First-principles data

| Crystal | Symmetry | System | Theory | Result |
|---|---|---|---|---|
| tetragonal CoNi2 | No. 139 | +1% (001) biaxial strain, out-of-plane dimension fixed | r2SCAN | net spin moment 1.09 Bohr magnetons per atom |
| SrCaAuSb | F-43m | +1.5% uniaxial strain along [100] | r2SCAN+rVV10 | E(ε) − E(0) 0.999 meV/atom; uniaxial stress (tension positive) 0.785 GPa |
| Cd2PbHgSTe3 | Pm | - | GW (G0W0 from HSE06) | calculated VBM–CBM gap 1.11 eV |
| Ta3W5 | Pmm2 | - | r2SCAN | atomic volume 16.9 Å3/atom |